First-principles data

DFT (LDA) predicts that a neutral Se-on-Te antisite (site 1 of 3) in Cd₆S₂SeTe₃ (space group P3m1) (36-atom cell, from the pure elements) has a defect formation energy of -0.4 eV. TM predicts that C-site Cl in V₂AlC MAX phase (space group P6₃/mmc) (1 in 8) has a density of states within about 0.4 eV of the Fermi level of 0.594 states/eV per atom. HSE06+D3 predicts that GaAlTeS (space group P3m1) has a volume of 27 Å³ per atom. PET-OMAD-S (machine-learned potential) predicts that MgZn₃Cd₂S₂Se₄ (space group Cm) has a shear modulus (Hill average) of 20.77 GPa, a Young's modulus (Hill average) of 55.72 GPa, a highest zone-centre vibration of the computed cell of 334.9 cm⁻¹, an energy of mixing from MgZn5S2Se4 and MgCd5S2Se4 in the Cm structure of 8.556 meV/atom, a Poisson's ratio (Hill average) of 0.341 and a longitudinal speed of sound in a polycrystal of 4.223 km/s.